First-principles data

We ran r2SCAN+rVV10 on a free-standing 2D crystal of orthorhombic WSnS$_{4}$ in Pmmn (1 ML) and found that its DOS within ~0.2 eV of E$_{F}$ is 0.267 states/eV per atom.
We ran HSE12s on a (110)-oriented surface of cubic YScZnIn in F-43m (thickness t = 10.0 Å) and found that its DOS within ~0.2 eV of E$_{F}$ is 0.699 states/eV per atom.
When rhombohedral PtAuBi$_{2}$ in R-3m is calculated with GGA-PBEsol, the DOS within ~0.2 eV of E$_{F}$ is 0.441 states/eV per atom and the average band velocity magnitude at E$_{F}$ is 9.267 10⁵ m/s.
When a free-standing 2D crystal of monoclinic HfTiV$_{2}$Se$_{8}$ in C2/m (1 ML) is calculated with r²SCAN, the DOS within ~0.2 eV of E$_{F}$ is 0.275 states/eV per atom, the DOS spin polarization near E$_{F}$ is 63.79 % and the maximum site-projected spin moment is 1.409 Bohr magnetons.
We ran r²SCAN on tetragonal CaMgCu in P4/nmm and found that its DOS within ~0.2 eV of E$_{F}$ is 0.567 states/eV per atom.
When a (100)-oriented surface of tetragonal NbNi$_{2}$Al$_{5}$ in I4/mmm (thickness t = 9.8 Å) is calculated with HSE (remark: doubtful), the DOS within ~0.2 eV of E$_{F}$ is 0.244 states/eV per atom.
When ZrGa2Al in I-4m2 is calculated with HISS, the DOS within ~0.2 eV of E$_{F}$ is 0.227 states/eV per atom and the average band velocity magnitude at E$_{F}$ is 9.045 10⁵ m/s.
When a (010)-oriented surface of monoclinic Zr$_{8}$CN$_{2}$ in C2/m (thickness t = 7.7 Å) is calculated with r2SCAN+D3(BJ), the DOS within ~0.2 eV of E$_{F}$ is 0.784 states/eV per atom.
When a (101)-oriented surface of tetragonal Mg$_{3}$Ge$_{2}$ in P4$_{3}$2$_{1}$2 (thickness t = 9.9 Å) is calculated with LDA, the DOS within ~0.2 eV of E$_{F}$ is 0.239 states/eV per atom.
When a (11-20)-oriented surface of trigonal La$_{3}$Te$_{2}$S in P-3m1 (thickness t = 8.6 Å) is calculated with r²SCAN, the DOS within ~0.2 eV of E$_{F}$ is 0.669 states/eV per atom.
When a (100)-oriented surface of tetragonal SrScPt$_{2}$Zn in I-4m2 (thickness t = 10.4 Å) is calculated with OFR2, the DOS within ~0.2 eV of E$_{F}$ is 0.445 states/eV per atom.
We ran r2SCAN+rVV10 on the (010) surface of TiSi in Cmmm (10.3 Å film) and found that its DOS within ~0.2 eV of E$_{F}$ is 0.675 states/eV per atom.
When hexagonal Ta$_{4}$SnC$_{2}$P in P-6m2 is calculated with GGA-PBEsol, the DOS within ~0.2 eV of E$_{F}$ is 0.390 states/eV per atom, the isotropic shear modulus μ (Hill approximation) is 105.3 GPa, the E$_{VRH}$ is 271.1 GPa, the elastic stiffness coefficient c$_{11}$ is 331.6 GPa, the elastic stiffness coefficient c$_{12}$ is 115.8 GPa and the elastic stiffness coefficient c$_{13}$ is 174.1 GPa.
When the (0001) surface of Ta2W in P-3m1 (8.5 Å film) is calculated with optB88-vdW, the DOS within ~0.2 eV of E$_{F}$ is 1.001 states/eV per atom.
We ran HSE12s on a film with its surfaces parallel to the (101) planes of Ti$_{3}$RuZn$_{2}$ (≈9-Å-thick layer, film plane {310} in the underlying cubic frame, outermost Ti exchanged for Hf) and found that its DOS within ~0.2 eV of E$_{F}$ is 0.381 states/eV per atom, its DOS spin polarization near E$_{F}$ is -51.09 % and its maximum site-projected spin moment is 1.290 Bohr magnetons.
We ran GGA-PBEsol on a (101)-oriented surface of tetragonal Ba$_{5}$CaMg$_{4}$ in P4/mmm (thickness t = 16.7 Å) and found that its DOS within ~0.2 eV of E$_{F}$ is 1.183 states/eV per atom.